Q: What does r2SCAN+D3(BJ) give for NbMoSe₄ (space group P3̄m1) (uniaxial [112̄0] strain of -2%)?
A: The density of states N(E) averaged over approximately EF ± 0.4 eV is 0.381 states/eV per atom, the energy difference ΔE with respect to the unstrained lattice is 4.465 meV atom⁻¹ and the uniaxial stress σ (positive in tension) is -3.243 GPa.

Q: What does DFT-PBEsol give for SrLa3Mg4 (space group I41/amd)?
A: The average volume per atom is 31.0 Å³ per atom.

Q: What does DFT-PBEsol give for Cr6AgSe8 (space group R-3)?
A: The density of states N(E) averaged over approximately EF ± 0.4 eV is 0.679 states/eV per atom.

Task: estimate the DFT (LDA) result for Ge₃SiC₄ (space group P6̄m2) (uniaxial [112̄0] strain of +2%).
Answer: directionally averaged hole effective mass (harmonic mean) 0.574 m₀

Q: What does DFT-HSE06 give for Zn₃Hg₃Se₅Te (space group C2/m)?
A: The density of states N(E) averaged over approximately EF ± 0.4 eV is 0.166 states/eV per atom.

Q: What does DFT-r2SCAN give for TiW₂Ge₂ (space group P4/mbm)?
A: The ρ_calc is 11.99 g/cc, the mean nearest-neighbour distance is 2.591 Å, the lattice parameter a is 6.846 Å, the cell length c is 3.315 Å and the ⟨d⟩ from the W site to its 6 NNs is 2.604 Å.

Task: estimate the rVV10 result for Ta₂Nb₃Ti₂ (space group R3̄m).
Answer: average volume per atom 18.1 Å³ per atom

Q: What does DFT-PBEsol give for ErZrBi (space group P4/nmm) (at 4.5 GPa) (remark: doubtful: the cells may be in different spin or electronic states, so their differences needn't come from the stated change)?
A: The magnetic moment per atom is 0.80 Bohr magnetons per atom.

Q: What does DFT-PBEsol give for MoP2 (space group P6/mmm)?
A: The average volume per atom is 13.5 Å³ per atom.

Task: estimate the r2SCAN+rVV10 result for Mg2Ga2S2Se3 (space group P-3m1).
Answer: directionally averaged hole effective mass (harmonic mean) 0.561 m₀

Q: What does HISS give for WO₃ (space group P6/mmm) (remark: without LO-TO splitting)?
A: The maximum zone-center phonon frequency (no LO-TO splitting) is 950 cm⁻¹.

Task: estimate the TASK result for C₂₇H₂₂N₂O (space group P1̄).
Answer: directionally averaged hole effective mass (harmonic mean) 2.775 m₀